Calculated properties

crystal	system	method	remark	quadrupole coupling eQVzz/h of ¹⁴N [MHz]	net spin on the atom (in its Voronoi cell) [electrons]
AlN	(Mg_Al + Zn_Al) complex, charge +1, spin 3/2, about C1 symmetry, nucleus: N with 3 Al at 1.89 to 1.92 Å and 1 Zn at 2.07 Å, 6.12 Å from the atom with the most spin	r²SCAN on HSE06 geometries	the ground state is unsure	3.93	0.431